With DFT (PBE), we obtain for Al₂ScYO₆ (space group P3̄m1, No. 164) a lowest Γ-point phonon frequency excluding acoustic modes (imaginary reported as negative) of 118.8 cm⁻¹.